First-principles data

hexagonal YGaO3 (#185); DD-RSH-CAM; theoretical max. energy gap near E_F 6.211 eV; theoretical highest occupied to lowest unoccupied eigenvalue gap 6.211 eV
KMgH9C2O10 (P-1), neutral H vacancy (site 4 of 5), 46-atom cell; DD-RSH-CAM (remark: doubtful); theoretical max. energy gap near E_F 7.277 eV